HfZrTi2O8 (Cmm2) (-0.5% uniaxial strain along [100]) was studied in MS2 (remark: doubtful: the result may have an error that comes from the set-up or the analysis), where its conduction-band effective mass equals 1.31 m_e. Within r2SCAN, Ge3ZrO8 (P-4m2) (on the lattice of Hf3ZrO8) (remark: doubtful: the gap is so narrow that the bands may be inverted) is found to have a conduction-band effective mass of 0.12 m_e. Within PBEsol+D3, MgB2Cl8 (P-3m1) is found to have a conduction-band effective mass of 0.69 m_e. Within MS2, the indium aluminum oxide InAlO3 (I4/mcm) is found to have a conduction-band effective mass of 0.21 m_e. Within revPBE, the strontium zirconium tin oxide Sr3Zr2SnO9 (P4/mmm) (at 4 GPa) is found to have a conduction-band effective mass of 0.43 m_e. Within SCAN, rhombohedral perovskite AlLaO3 (on the lattice of AlInO3) is found to have a conduction-band effective mass of 0.51 m_e. AlB3N4 (P-4m2) (+3% biaxial strain in the (110) plane, other dimensions held) was studied in SCAN, where its conduction-band effective mass equals 0.46 m_e. Within PBEsol, a sheet of W2Mo2S7Se is found to have a conduction-band effective mass of 0.41 m_e. Within rSCAN, SnTeO4 (Cmmm) is found to have a conduction-band effective mass of 0.43 m_e. Within r2SCAN, ordered InTe0.5Se0.5 (P3m1) is found to have a conduction-band effective mass of 0.10 m_e. Within PW91, CdAl2Se2Te2 (C2) (+3% biaxial strain in the (001) plane, other dimensions held) is found to have a conduction-band effective mass of 0.18 m_e. Within GLLB-SC, 3C-SiC (+3% biaxial strain in the (111) plane) is found to have a conduction-band effective mass of 0.31 m_e. Measurements on unstrained SiC (zincblende, F-43m) find an electron mass of 0.31 m_e.